According to r2SCAN+rVV10, C11H17N5S2 [#2] has a bulk over shear modulus of 2.62, a longitudinal sound speed of 3.61 km/s, a transverse sound speed of 1.81 km/s, a mean sound speed of 2.03 km/s, a Debye temperature of 286 K and a minimum lattice thermal conductivity of 0.90 W/(m K).
According to r2SCAN meta-GGA, the lanthanum yttrium nitride La4YN5 [#79] has a bulk over shear modulus of 2.30, a longitudinal sound speed of 5.44 km/s, a transverse sound speed of 2.85 km/s, a mean sound speed of 3.19 km/s, a Debye temperature of 363 K and a minimum lattice thermal conductivity of 0.90 W/(m K).
At the r2SCAN meta-GGA level, intermetallic Y3MgNi8 [#160] (remark: metallic, and in good metals electrons carry most of the heat) shows a bulk over shear modulus of 2.48, a longitudinal sound speed of 5.25 km/s, a transverse sound speed of 2.69 km/s, a mean sound speed of 3.01 km/s, a Debye temperature of 368 K and a minimum lattice thermal conductivity of 0.99 W/(m K).
At the r2SCAN meta-GGA level, Cs2K2B10O17 [#15] shows a bulk over shear modulus of 1.72, a longitudinal sound speed of 4.57 km/s, a transverse sound speed of 2.62 km/s, a mean sound speed of 2.91 km/s, a Debye temperature of 365 K and a minimum lattice thermal conductivity of 0.97 W/(m K).
According to r2SCAN+U, orthorhombic SmCoO3 has a bulk over shear modulus of 1.97, a longitudinal sound speed of 6.57 km/s, a transverse sound speed of 3.62 km/s, a mean sound speed of 4.03 km/s, a Debye temperature of 547 K and a minimum lattice thermal conductivity of 1.6 W/(m K).
According to r2SCAN+rVV10, C8H12NNaO10 [#2] has a bulk over shear modulus of 2.74, a longitudinal sound speed of 4.32 km/s, a transverse sound speed of 2.14 km/s, a mean sound speed of 2.40 km/s, a Debye temperature of 340 K and a minimum lattice thermal conductivity of 1.1 W/(m K).
At the r2SCAN meta-GGA level, intermetallic MgZn11Al [#12] (remark: metallic, and in good metals electrons carry most of the heat) shows a bulk over shear modulus of 2.69, a longitudinal sound speed of 4.37 km/s, a transverse sound speed of 2.18 km/s, a mean sound speed of 2.45 km/s, a Debye temperature of 294 K and a minimum lattice thermal conductivity of 0.79 W/(m K).
At the r2SCAN meta-GGA level, intermetallic Y2Mg3Ni2 [#65] (remark: metallic, and in good metals electrons carry most of the heat) shows a bulk over shear modulus of 2.01, a longitudinal sound speed of 4.77 km/s, a transverse sound speed of 2.61 km/s, a mean sound speed of 2.91 km/s, a Debye temperature of 312 K and a minimum lattice thermal conductivity of 0.72 W/(m K).
According to r2SCAN meta-GGA, Ni3GaAl2 [P4/mmm] (remark: metallic, and in good metals electrons carry most of the heat) has a bulk over shear modulus of 2.43, a longitudinal sound speed of 6.26 km/s, a transverse sound speed of 3.23 km/s, a mean sound speed of 3.61 km/s, a Debye temperature of 473 K and a minimum lattice thermal conductivity of 1.4 W/(m K).
At the r2SCAN meta-GGA level, Ag5MgSbO6 [P-31c] shows a bulk over shear modulus of 3.65, a longitudinal sound speed of 4.79 km/s, a transverse sound speed of 2.15 km/s, a mean sound speed of 2.42 km/s, a Debye temperature of 304 K and a minimum lattice thermal conductivity of 0.90 W/(m K).
According to r2SCAN meta-GGA, the sodium gallium sulfide Na3GaS3 [#14] has a bulk over shear modulus of 2.54, a longitudinal sound speed of 4.16 km/s, a transverse sound speed of 2.12 km/s, a mean sound speed of 2.37 km/s, a Debye temperature of 250 K and a minimum lattice thermal conductivity of 0.59 W/(m K).
According to r2SCAN+U, Ce(HCO2)3 [#160] has a bulk over shear modulus of 2.65, a longitudinal sound speed of 5.91 km/s, a transverse sound speed of 2.96 km/s, a mean sound speed of 3.32 km/s, a Debye temperature of 453 K and a minimum lattice thermal conductivity of 1.4 W/(m K).